Computed values

* m-HfO2, interstitial C atom (C_i), charge -1, spin 1/2, about C1 symmetry, nucleus: Hf with 7 O at 2.05 to 2.24 Å, 4.79 Å from the atom with the most spin: PBEsol on HSE06 geometries (remark: this charge is never the stable one) Voronoi atomic spin population ρ 0.005 electrons
* cubic Nb (#229), Co diffusing by the vacancy mechanism, substitutional on the Nb site, paired with V_Nb: DFT (r2SCAN) (remark: this method missed its lab check on differences between solutes) intrinsic diffusion activation energy (equilibrium vacancies) 3.94 eV, diffusion activation energy at constant vacancy concentration 1.15 eV
* bare (110) face of tungsten, reaction C6H9* + H2O → hexyne + OH* at a full inhibitor layer of 3-hexyne (bound by hexyne → C6H9* + ½ H2; 3.4 per nm²), 1.48 nm² supercell: RPBE//r2SCAN+rVV10 (remark: r2SCAN+rVV10 missed its lab check on layers' densities and losses) E_TS − E_IS, with the adsorbed state as initial state (IS) 0.22 eV, apparent activation energy relative to the separated reactants 0.75 eV, ΔE_rxn (separated reactants → adsorbed products) -0.20 eV, reaction energy from the separated reactants to the separated products 0.31 eV, ΔE_des (gaseous product) 0.51 eV
* amorphous In-Ga-Zn oxide (In:Ga:Zn = 2:2:1), O atom (bonded to 2 Ga and 1 Zn; 2.98 Å from the defect) at interstitial H (charge +1; as a hydroxyl; nearest metals Ga at 2.3 Å, Ga at 2.5 Å, Zn at 2.6 Å, In at 2.7 Å and Zn at 3.2 Å): HSE06 on r2SCAN geometries (remark: such values missed their lab check; a learned potential made the glass) NQCC C_Q for ¹⁷O 6.09 MHz
* Co + Zr system (two neutral atoms in free space), b = 0 trajectory on the lowest electronic state found, as a function of relative translational energy: scalar-relativistic MP2 (remark: not checked against measurements; less sure, as one determinant describes the pair poorly; far from CCSD(T), as second order isn't enough) r_min at 30 eV 1.187 Å
* decomposition of chemisorbed or physisorbed RhI3 to surface-bound RhI2 and I on Al/Rh-terminated RhAl(110): r2SCAN+rVV10//rev-vdW-DF2 (remark: the same calculation in rev-vdW-DF2 missed its lab check) forward activation barrier from the adsorbed reactant 0.10 eV, energy of the activated complex relative to the reactant in the gas phase -6.64 eV
* gas-phase reaction Ge(MeCp)2 → Ge(MeCp) + MeCp: PBE0-D3(BJ) shortest Ge–C bond distance to the departing ligand in the reactant 2.345 Å, maximum Ge-C distance to the leaving ligand in the reactant 2.728 Å, summed Wiberg-Mayer bond order to the departing ligand 1.05, Bader fragment charge of the leaving ligand before dissociation -0.44 e, unrelaxed electronic dissociation energy 310 kJ/mol
* Si0.5Ge0.5(100)-(2×1), with one F on each dimer atom, etch step (*Si)2(*SiF)GeF + HF(g) → (*Si)(*SiF)GeF2 + *SiH (HF breaking the Ge-Si back bond), at a site where one Ge atom starts bonded to F at 1.74, Si at 2.40, Si at 2.41, Si at 2.46 Å, 1.22 nm² cell: r2SCAN+rVV10 (remark: one random arrangement of the alloy) difference in zero-point energy between the transition state and the adsorbed state (TS minus adsorbed) -0.13 eV, zero-point correction to the apparent activation barrier, measured from the separated reactants -0.06 eV, zero-point correction to the adsorption energy before reaction 0.07 eV, ZPE(product) − ZPE(separated reactants) 0.01 eV
* reaction MoCp(CO)2(NO)* → Mo(cyclo[CCHCHCHCH])(CO)2(NO)* + H* on Mo(110) precovered with 11.4 H per nm², surface cell area 1.75 nm²: r2SCAN+rVV10//rev-vdW-DF2 (remark: the same calculation in rev-vdW-DF2 missed its lab check on clean surfaces' barriers; the barrier may be too high, as the path starts above the reactants' lowest state) energy of the activated complex relative to the reactant in the gas phase -3.99 eV, change in apparent activation energy relative to the clean surface, both measured from the gas phase 0.72 eV
* amorphous In-Ga-Zn oxide (In:Ga:Zn = 2:1:1), In atom (with a share of the trapped electrons; neighbours O at 2.14, 2.19, 2.22, 2.29 and 2.53 Å; nearest metal Zn at 2.85 Å; 1.84 Å from the defect) at an O vacancy (charge 0; the missing O was bonded to 3 In and 1 Zn; nearest metals In at 1.8 Å, In at 2.0 Å, Zn at 2.1 Å, In at 2.6 Å and Ga at 3.3 Å): LAK on r2SCAN geometries (remark: such values missed their lab check, which had only other elements; a learned potential made the glass) ¹¹⁵In nuclear quadrupole coupling constant (C_Q) -169 MHz, η_Q 0.42
* cubic N1 Ti1 (#225), substrate-free layer, 2.33 nm thick, parallel to the (100) plane, thickness 11 ML, temperature 300 K, current direction [011]: DFT (r2SCAN) (remark: not checked against measurements) ballistic conductance per width G/W at -0.2 eV relative to the Fermi level 34.0 G₀/nm, ballistic conductance per width G/W at -0.1 eV relative to the Fermi level 35.3 G₀/nm, ballistic conductance per width G/W at +0.1 eV relative to the Fermi level 36.9 G₀/nm, ballistic conductance per width G/W at +0.2 eV relative to the Fermi level 38.3 G₀/nm
* SiO2/Si(110) (model 2), Si atom (bonded to 4 O at 1.53 to 1.69 Å; 1.5 Å from the defect's centre; 3.0 Å into the amorphous SiO2 from the interface) at an O dangling bond (backed by one Si) (charge -1; 3.6 Å into the amorphous SiO2 from the interface) in a stack: HSE06 ΔSCF (remark: atoms' shifts narrowly missed their lab check; one small model of the interface; the frozen core made Si's shifts 12% too large in test molecules) ΔE_B(Si 2p) relative to the same atom in the defect-free system -2.48 eV
* adsorbate-free Al (111) facet, Cl atom (in Cl2MoO2; bonded to Mo, and to Al of the surface) of reacted MoO2Cl2 (split into ClMo (on Al), 2 × O (on Al) and Cl (on Al)), θ = 0.91 nm⁻²: RPBE ΔSCF on r2SCAN+rVV10 geometries (remark: its lab check passed, but had no case like this; other products may be lower) chlorine 2p3/2 electron binding energy below the Fermi level after calibration against a single experimental peak 198.86 eV
* a-InGaZnO (In:Ga:Zn = 1:2:1), O atom (neighbours Ga at 1.86 Å (which has 4 O), Zn at 1.99 Å (4 O), In at 2.24 Å (5 O)), melt-quench model no. 3, without defects, 1 eV smearing, energy calibration from the experimental ZnO peak position: r2SCAN with a full core hole (remark: such values missed their lab check; a learned potential made the glass) X-ray absorption onset E_onset at the O K edge (0.25 Mb criterion) 531.97 eV, O K-edge XAS centroid (528–548 eV) 538.06 eV, position of the 1st of 3 absorption peaks at the O K edge 534.3 eV, energy position of oxygen K-edge XANES peak 2 of 3 538.1 eV, O K-edge XANES peak position (peak 3 of 3) 545.6 eV
* the gas-phase reaction TiF4 → TiF3 + F: ωB97M-V//PBE0-D3(BJ) reaction enthalpy at 298 K 541.7 kJ/mol
* reaction CoCp(CO)2* + H* → Co(CO)2* + CpH* on Co/Si-terminated CoSi(100): harmonic transition-state theory on optB88-vdW//rev-vdW-DF2 (remark: the same calculation in rev-vdW-DF2 missed its lab check on barriers; only an estimate, as no saddle converged) log10 of the site-normalized forward rate constant in s⁻¹ at unit coverages, 200 °C 2.2, log10 of the site-normalized forward rate constant in s⁻¹ at unit coverages, 300 °C 4.4, log10 of the site-normalized forward rate constant in s⁻¹ at unit coverages, 400 °C 6.0, log10 of the backward rate constant in site⁻¹ s⁻¹ at 300 °C and unit coverages 0.9
* gaseous SiMe3(OiPr), name: isopropoxytrimethylsilane: ωB97X-D3(BJ) shortest centre–ligand Si–C bond distance 1.861 Å, center-to-ligand d_max(Si–C) 1.871 Å, distance between Si and O 1.656 Å, min ∠C-Si-C 109 degrees, largest ∠C–Si–C 111 degrees, min ∠C-Si-O 106 degrees
* gas-phase abstraction Ir(EtCp)(cod) + OH → Ir(cyclo[C(CHCH3)CHCHCHCH])(cod) + H2O, cod: 1,5-cyclooctadiene: transition-state theory with Eckart tunneling on r2SCAN-D4//ωB97X-D3(BJ) (remark: not checked against measurements; overstated, as the saddle lies below the reactants) log10 k_HPL at 100 °C (k in cm³/molecule/s) -9.3, log10 k_HPL at 200 °C (k in cm³/molecule/s) -9.3, log10 k_HPL at 300 °C (k in cm³/molecule/s) -9.5, log10 k_HPL at 400 °C (k in cm³/molecule/s) -9.9
* Mg-Ti co-doped wurtzite GaN with 16.7% Mg and 16.7% Ti on the cation sites, (0001) growth plane, 0% biaxial strain, disorder represented by a single quasi-random Ga32Mg8Ti8N48 supercell: DFT-LDA (remark: not checked against measurements) open-circuit LA velocity along c, v_L^D 7.58 km/s
* AlCpI2 adsorbed on Al-terminated θ-CuAl2(001): RPBE//rev-vdW-DF2 (remark: the same calculation in rev-vdW-DF2 missed its lab check; an adsorbate has partly split) binding energy to the surface (negative if bound) -1.04 eV, formation energy referenced to solid Al and gas-phase CH4, HI and H2 3.58 eV
* gaseous Ru(iPrCp)2, name: bis(isopropylcyclopentadienyl)ruthenium: ωB97M-V//ωB97X-D3(BJ) first vertical ionization energy 7.06 eV
* amorphous In-Ga-Zn oxide (In:Ga:Zn = 5:1:3), Ga atom (bonded to 4 O; 2.46 Å from the defect) at interstitial H (charge -1; as a hydroxyl; nearest metals Zn at 2.4 Å, Ga at 2.5 Å, In at 2.6 Å, In at 2.7 Å and In at 2.8 Å): DFT (r2SCAN) (remark: not checked against measurements; a learned potential made the glass; metals trap two of the electrons, and in HSE06 such forms are almost never as stable as charge +1; without the cell's charged background, about 0.2 eV higher per unit of positive charge; with the core hole its sign may differ) Ga 1s XPS binding energy shift (initial-state approximation) referenced to the mean of all Ga sites in the defect-free film -0.02 eV, change in the atom's initial-state Ga 1s binding energy on introducing the defect 0.52 eV
* vitreous ZrO2, reaction Zr-O + HCl → Zr-Cl + H-O of one molecule with one Zr-O bond, minimum from a search over such bonds: rev-vdW-DF2 on r2SCAN+rVV10 geometries (remark: the same calculation in r2SCAN+rVV10 missed its lab check on reaction energies; a learned potential made the glass; the search is unsure in glasses with a metal; includes a lasting rearrangement of the glass) energy of the product minus that of the free molecule plus the empty glass -0.59 eV
* a-InGaZnO (In:Ga:Zn = 4:2:3), O atom (neighbours In at 2.05 Å (which has 4 O), In at 2.07 Å (6 O), In at 2.10 Å (5 O); 2.6 Å from the defect) at an O vacancy (charge 0; the missing O was bonded to 1 In, 1 Ga and 1 Zn; nearest metals Ga at 1.5 Å, Zn at 1.6 Å, In at 2.1 Å, In at 3.2 Å and In at 3.4 Å): LAK on r2SCAN geometries (remark: such values missed their lab check; a learned potential made the glass) NQCC C_Q for ¹⁷O 4.25 MHz, η_Q 0.13
* InGaZnO4 quenched into the amorphous state at 270 K ps⁻¹, Ga atom (neighbours O at 1.82, 1.83 and 1.86 Å; nearest metal Zn at 3.18 Å; 1.84 Å from the defect) at an O vacancy (charge +1; the missing O was bonded to 2 Ga and 1 Zn; nearest metals Ga at 1.8 Å, Ga at 2.0 Å, Zn at 2.5 Å, Zn at 3.1 Å and In at 3.3 Å): HSE06 on r2SCAN geometries (remark: not checked against measurements; a learned potential made the glass; this method's Ga and In couplings were 30 to 70% too small in two measured radicals; the isotropic part lacks core polarization; this form is never the stable one in HSE06) ⁶⁹Ga isotropic HFC constant 816 MHz, ⁶⁹Ga hyperfine tensor eigenvalue closest to zero 772 MHz, ⁶⁹Ga HFC tensor principal value of intermediate magnitude 773 MHz, ⁶⁹Ga hyperfine principal value (largest in magnitude) 903 MHz
* BN on the silicon-terminated IrSi(011) surface, Miller index referred to axes b < a < c: rev-vdW-DF2 minimum adsorbate–surface B–Ir distance 2.01 Å, minimum adsorbate–surface N–Si distance 1.75 Å, B–N bond distance in the adsorbate 1.34 Å
* orthorhombic Si2 Ti1 (#63), glide by [001] on the (010) slip plane, interplanar spacing 1.58 Å at the slip plane, lattice parameters a < c < b: PBEsol on r2SCAN geometries (remark: not checked against measurements) unstable SFE with out-of-plane relaxation only 2501 mJ/m²
* tetragonal (P42/nmc) HfO2 with Ta on 3.12% of the cation sites and N on 1.56% of the anion sites, stress-free, one quasi-random Hf31TaO63N cell: hybrid DFT (HSE06) (remark: not checked against measurements; the tetragonal cell is distorted, and is tetragonal only on average; the cell is held, and may deform if free) tr(ε_∞)/3 4.43
* 3C-SiC, Al-for-C substitution (Al_C), q = +1, 2 unpaired spins: hybrid DFT (HSE06) (remark: rough, as its electronic state depends on the k-points) minimum aluminum–silicon separation r_min 2.23 Å, bond-stretching force constant k between Al and its nearest Si neighbor 14.2 eV/Å², aluminum–silicon separation for the 2nd through 4th closest neighboring silicon atoms 2.23 Å, radial force constant k_r between Al and each of the 2nd to 4th closest neighbouring Si atoms 12.6 eV/Å²
* wet-etch step in which HF in water breaks the Si-O bond of the SiO2 cluster model Si(OSiH3)(OH)2-OH, 3 extra explicit H2O, [etchant] = 1 M, associative alternative to the lowest pathway found: ωB97M-V/C-PCM//B3LYP-D4 (remark: this method missed its lab check) Gibbs energy of activation at 25 °C taken as the largest increase from the reactants or any preceding minimum 73.7 kJ/mol
* decomposition of adsorbed Mo(HCl)NCl to adsorbed MoNCl and HCl over the Mo/N-terminated (001) surface of β-Mo2N: rev-vdW-DF2 stretched Mo-Cl bond length in the TS geometry (bond breaking) 3.31 Å, absolute value of the transition-state imaginary frequency, frozen slab 63 cm-1, net adsorbate charge at the transition state from Bader analysis -0.91 e, ZPVE correction to the forward barrier height -0.02 eV
* Ta(110) (clean surface), ordered monolayer of the thiol C2H6S (R-SH → RS* + ½ H2, R = ethyl), coverage 4.35 molecules nm⁻², 1 per surface cell: optB88-vdW on rev-vdW-DF2 geometries (remark: not checked against measurements) average reaction energy per adsorbate (uncoated surface and gas as reference, negative = favourable) -2.84 eV